Simulation summary

Formula & Space group & System & Method & Magnetic-ion contribution to the states at the poorer edge of that gap [%] \\
\hline
Cr2SeS2 & C2/c & double counting: following, kelvin: 600 & PBEsol+DMFT at 600 K & 32 \\